Calculated properties

r²SCAN gives tetragonal HgO an enthalpy of formation of -0.25 eV atom⁻¹. When HgO (red, Pnma) is measured, the formation enthalpy is -90.79 kJ/mol (single crystal, 298.15 K).
r²SCAN predicts that HfMn2Cu3 (space group P4/mmm) (remark: doubtful) has an enthalpy of formation of -0.03 eV atom⁻¹.